DFT results

A (001)-oriented surface of lutetium zirconium oxide Lu2ZrO5 in Cmcm (thickness t = 10.7 Å) was studied in HISS+SOC, where its calculated min. direct gap equals 5.225 eV.
Within DFT (PBEsol), Ta substituting for Y in yttrium palladium indium germanide Y2Pd4InGe3 in C222 (1/6 substitution) is found to have an electronic density of states near the Fermi level (within about 0.4 eV) of 0.536 states/eV per atom.
Within rMS-RPBEl, CaMg2Hf9N3 in P-3m1 is found to have an electronic density of states near the Fermi level (within about 0.4 eV) of 0.595 states/eV per atom.
CaYPt2 intermetallic in Fm-3m was studied in r2SCAN+SOC, where its electronic density of states near the Fermi level (within about 0.4 eV) equals 0.415 states/eV per atom.
the tantalum niobium vanadium carbide TaNb4VC3 in P3m1 was studied in DFT-LDA, where its electronic density of states near the Fermi level (within about 0.4 eV) equals 0.536 states/eV per atom.
Within DFT (PBEsol), a neutral Mg vacancy (3-fold site) in Mg2Zn3S4Te in Cm (30-atom cell, from the pure elements) is found to have a formation enthalpy of 3.9 eV.
the cadmium mercury zinc telluride CdHg2Zn2Te5 in C2 was studied in HSE06 hybrid DFT, where its calculated min. direct gap equals 1.049 eV.
Within r2SCAN+rVV10, InBiSb2Ga2Te9 in Cm (remark: doubtful: it includes the strain energy of another functional's geometry) is found to have a formation energy per atom of -0.2 eV per atom.
A (10-11)-oriented surface of CaTiO3 (calcium titanate) in R-3 (thickness t = 13.1 Å) was studied in r2SCAN meta-GGA, where its surface energy γ equals 1.1 J m-2.
Neutral interstitial C in ordered Hf0.25Zr0.75P in Pm-3m (supercell of 32 atoms) was studied in r2SCAN meta-GGA, where its greatest distance moved by any host atom equals 0.255 Å.
Within PET-OMat-S (machine-learned potential), a neutral Fe vacancy in Mg2FeCo3 in R-3m (24-atom cell, from the pure elements) is found to have a formation enthalpy of 1.1 eV.
Within r2SCAN meta-GGA, MgHgS2 in I-42d is found to have a lattice parameter a of 5.772 Å and a unit-cell edge length c of 11.64 Å.